Calculated properties

crystal	symmetry	functional	remark	ΔH$_{f}$ [eV per atom]	experiment
Nb4N	Pm-3m	SevenNet-0 (machine-learned potential)	-	-0.42	-
AuInSn$_{2}$	P4mm	PET-OMAD-S (machine-learned potential)	-	-0.06	-
WNb2	Fmmm	PET-OMat-S (machine-learned potential)	-	-0.01	-
Ca$_{2}$AlTaO$_{6}$	P4/mmm	r²SCAN	-	-3.31	-
EuCo$_{3}$Ag$_{2}$	P6/mmm	GGA-PBEsol	-	0.22	-
Hf$_{3}$AlC$_{2}$ MAX phase	-	r²SCAN	-	-0.96	-
Cu$_{7}$Al	P2/m	PET-OMAD-S (machine-learned potential)	-	-0.06	-
ordered Cs$_{0.25}$Rb$_{0.75}$I$_{0.5}$Br$_{0.5}$	I4/mmm	DFT-LDA	-	-1.87	-
hexagonal GST147	P$\bar{3}$m1	MACE-MPA-0 (machine-learned potential)	doubtful: it includes the strain energy of another functional's geometry	-0.15	formation enthalpy -135.32 kJ/mol (layered tetradymite-like, 298 K, silver-saturated, extrapolated from 455-505 K, EMF of galvanic cells)
PbGe$_{3}$	P6$_{3}$mc	r²SCAN	doubtful: it includes the strain energy of another functional's geometry	0.19	-
AgCu$_{3}$Co$_{2}$Bi$_{2}$	R3m	MACE-MPA-0 (machine-learned potential)	-	0.32	-
SrCuMnAs$_{2}$	I$\bar{4}$m2	optB88-vdW	doubtful: it includes the strain energy of another functional's geometry	-0.57	-
Ga2PAs	Ima2	r²SCAN+D3(BJ)	doubtful: it includes the strain energy of another functional's geometry	-0.47	-
HfTi	R-3m	GGA-PBEsol	-	0.12	-
Ti$_{4}$IrCu$_{3}$	P4/mmm	revPBE	-	-0.27	-
ordered In$_{0.75}$Al$_{0.25}$As	R3m	GGA-PBEsol	-	-0.24	-
sulfur hexachloride (SCl$_{6}$)	Im$\bar{3}$m	r²SCAN+rVV10	-	-0.07	-
CoPd$_{3}$Ge$_{2}$	Amm2	PET-OMat-S (machine-learned potential)	-	-0.13	-
cubic CsPbCl3	Pm-3m	PET-OMat-S (machine-learned potential)	-	-1.70	-
ordered InSb$_{0.2}$As$_{0.8}$	Cm	PBE+D3	doubtful: it includes the strain energy of another functional's geometry	-0.22	-
Ge$_{2}$Sc$_{2}$Te$_{5}$	P$\bar{3}$m1	r²SCAN+rVV10	-	-0.77	-
ordered PtGe$_{0.5}$Si$_{0.5}$	Pmc2$_{1}$	GGA-PBE	-	-0.55	-
PbSnSbH	Amm2	SCAN	doubtful: it includes the strain energy of another functional's geometry	0.32	-
Rh$_{2}$Cu	I4/mcm	GGA-PBE	doubtful: it includes the strain energy of another functional's geometry	0.30	-